Simulation summary

formula & space group & case & theory & remark & defect formation energy [eV] \\
\hline
Ti$_3$Nb$_2$Ru$_6$Al intermetallic & Pmm2, no. 25 & neutral Ti-site vacancy (next to 1 Al, 1 Nb, 8 Ru and 4 Ti), 24-site supercell, all Δμ = 0 relative to the elemental phases & PBEsol & - & 3.58 \\
Y$_2$ScGa$_9$ intermetallic & P4/mmm, no. 123 & neutral Y-site vacancy, 48-site supercell, all Δμ = 0 relative to the elemental phases & HSE06 & doubtful: it includes the strain energy of another functional's geometry & 2.95 \\
MgHfNi$_4$ intermetallic & F-43m, no. 216 & neutral Hf-site vacancy, 24-site supercell, all Δμ = 0 relative to the elemental phases & AM05 & doubtful: it includes the strain energy of another functional's geometry & 3.24 \\
Sc$_3$Pt$_2$Au intermetallic & P4/mmm, no. 123 & neutral Au-on-Pt antisite, 24-site supercell, all Δμ = 0 relative to the elemental phases & TM & doubtful: it includes the strain energy of another functional's geometry & 0.78 \\
Ag3GaBi3S8 & R-3m & neutral Ga-on-S antisite (5-fold site), 30-atom cell, from the pure elements & PBEsol & - & 0.88 \\
BaAuZn$_2$Ge (barium gold zinc germanide) & I4mm, no. 107 & neutral Zn-on-Ge antisite, 25-site supercell, all Δμ = 0 relative to the elemental phases & HSE06 & doubtful: it includes the strain energy of another functional's geometry & 0.77 \\
Ru2CoAl3 & P4/mmm & neutral Ru vacancy, 24-atom cell, from the pure elements & PBEsol & - & 1.39 \\
GaAl$_5$P$_3$As$_3$ & Pmm2, no. 25 & neutral As-site vacancy (site 1 of 3), 24-site supercell, all Δμ = 0 relative to the elemental phases & r2SCAN-L & doubtful: it includes the strain energy of another functional's geometry & 4.22 \\
In$_7$P$_5$Sb$_2$ & P1, no. 1 & neutral H at an interstitial site, 28-site supercell, all Δμ = 0 relative to the elemental phases & r2SCAN & doubtful & 1.54 \\
Si$_7$C$_5$ & Pm, no. 6 & neutral Li at an interstitial site, 24-atom host supercell, C-rich regime & HSE06 & doubtful: it includes the strain energy of another functional's geometry & 0.37 \\
BaAlP$_2$O$_8$ & P-3m1, no. 164 & neutral P-site vacancy, 36-site supercell, all Δμ = 0 relative to the elemental phases & WC & doubtful: it includes the strain energy of another functional's geometry & 13.79 \\
Fe$_3$Co$_4$Pt intermetallic & I4/mmm, no. 139 & neutral Co-on-Pt antisite, 32-site supercell, all Δμ = 0 relative to the elemental phases & PBEsol & - & 0.48 \\
K$_2$ZnO$_2$ (potassium zinc oxide) & Ibam, no. 72 & neutral Li at an interstitial site, 30-site supercell, all Δμ = 0 relative to the elemental phases & PBEsol & - & 1.27 \\
CsMg$_2$Cd$_2$As$_3$ (cesium magnesium cadmium arsenide) & Pmmm, no. 47 & neutral Cd-on-As antisite (8-fold site), 32-site supercell, all Δμ = 0 relative to the elemental phases & r2SCAN & - & 2.67 \\
SrAsH & R3m & neutral As vacancy, 36-atom cell, from the pure elements & r2SCAN & doubtful & 2.40 \\
RuPtO$_4$ (ruthenium platinum oxide) & I4$_1$md, no. 109 & neutral Ru-site vacancy, 24-site supercell, all Δμ = 0 relative to the elemental phases & PET-OMat-S (machine-learned potential) & - & 3.90 \\
Ag7Al & P-1 & neutral Ag interstitial, 24-atom cell, Ag-rich & PBEsol & - & 2.41 \\
Sn$_3$Ge$_3$Si & Cm, no. 8 & neutral Sn-site vacancy (site 4 of 6), 42-site supercell, all Δμ = 0 relative to the elemental phases & SG4 & doubtful: it includes the strain energy of another functional's geometry & 1.48 \\
W$_2$RhAl$_5$ intermetallic & P4/mmm, no. 123 & neutral Al-on-Rh antisite, 32-site supercell, all Δμ = 0 relative to the elemental phases & AM05 & doubtful: it includes the strain energy of another functional's geometry & -0.83 \\
MgPt2Ga & P63/mmc & neutral Pt interstitial, 32-atom cell, from the pure elements & r2SCAN & - & -0.89 \\
Fe$_{12}$PtPd$_3$ intermetallic & Im-3m, no. 229 & neutral Pd-on-Fe antisite, 32-site supercell, all Δμ = 0 relative to the elemental phases & PBEsol & - & -0.28 \\
Ga5AlNP5 & Pm & neutral N-on-P antisite (site 2 of 5), 24-atom cell, from the pure elements & PBEsol & - & 0.39 \\
SrAu$_3$Ge (strontium gold germanide) & C2/m, no. 12 & neutral Au-on-Ge antisite, 30-site supercell, all Δμ = 0 relative to the elemental phases & HSE06 & doubtful: it includes the strain energy of another functional's geometry & 0.53 \\
Ta$_5$GaB$_2$ (tantalum gallium boride) & Fmmm, no. 69 & neutral Ga-site vacancy, 32-site supercell, all Δμ = 0 relative to the elemental phases & LDA & doubtful: it includes the strain energy of another functional's geometry & 4.63 \\
Ge8S3Se5 & P1 & neutral S vacancy (site 1 of 2), 32-atom cell, from the pure elements & r2SCAN & doubtful: it includes the strain energy of another functional's geometry & 2.42 \\
LaCoC (lanthanum cobalt carbide) & P4$_2$/mmc, no. 131 & neutral C-site vacancy, 24-site supercell, all Δμ = 0 relative to the elemental phases & PET-OMat-S (machine-learned potential) & - & 1.36 \\
W$_3$VS$_5$Se$_3$ & P3m1, no. 156 & neutral S-on-Se antisite (site 3 of 3), 36-site supercell, all Δμ = 0 relative to the elemental phases & r2SCAN+D3(BJ) & - & -0.65 \\
SrAu$_2$Ga$_2$ intermetallic & P4/nmm, no. 129 & neutral Ga-site vacancy (5-fold site), 30-site supercell, all Δμ = 0 relative to the elemental phases & BEEF-vdW & doubtful: it includes the strain energy of another functional's geometry & 0.63 \\
LaTa$_2$Ru$_3$ intermetallic & P4/mmm, no. 123 & neutral native Ru interstitial, 24-site supercell, all Δμ = 0 relative to the elemental phases & r2SCAN & - & 3.77 \\
Ag$_8$Cu intermetallic & P-31m, no. 162 & neutral Cu-on-Ag antisite (next to 9 Ag and 3 Cu), 27-atom host supercell, Cu-rich regime & r2SCAN & - & 0.42 \\
Nb4FeP & P4/mcc & neutral Nb-on-Fe antisite, 24-atom cell, from the pure elements & PET-OMat-S (machine-learned potential) & - & 2.49 \\
CaIr2In7 & I4/mmm & neutral Ir vacancy, 30-atom cell, from the pure elements & vdW-DF3-opt2 & doubtful: it includes the strain energy of another functional's geometry & 0.55 \\